Simulation summary

| compound | system | functional | remark | result |
|---|---|---|---|---|
| reaction Ru(acac)* + O* → Ru(CH3C(O)CHC(CH2)O)* + OH* on Ru(10-11) | acac: acetylacetonate | harmonic transition-state theory on rev-vdW-DF2 | this method missed its lab check on barriers; the barrier may be too low, as DFT didn't follow the whole path | log10 of the backward rate constant in s⁻¹ (300 °C, per site at unit coverages) 4.0 |
| elementary step SiCH3* → CH3* + Si* on C-covered Mo(110) with 12.5 preadsorbed C atoms per nm² | supercell area of 1.12 nm² | harmonic transition-state theory on rev-vdW-DF2 | this method missed its lab check on clean surfaces' barriers; the surface itself rearranges; the layer rearranges into a lower form than its reference; an adsorbed state may be short-lived; the layer has a lower arrangement that the search missed; the barrier may be too high, as the path starts above the reactants' lowest state; counts from the reactant's rearranged layer; the top may be too high, as its layer is in a higher form than the reactant's; may include a further rebuilding of the surface; the barrier may be too low, as DFT didn't follow the whole path | log10 of the backward rate constant in s⁻¹ (300 °C, per site at unit coverages) -5.9 |
| splitting of chemisorbed SiCl<sub>3</sub>CH<sub>3</sub> into adsorbed SiCl<sub>2</sub>CH<sub>3</sub> and a chlorine adatom on Si-terminated MoSi<sub>2</sub>(112) with the tetragonal structure | - | harmonic transition-state theory on RPBE//rev-vdW-DF2 | - | log10 of the backward rate constant in s⁻¹ (300 °C, per site at unit coverages) -6.6; log10 of the reaction probability per collision from the gas (300 °C) -14.8 |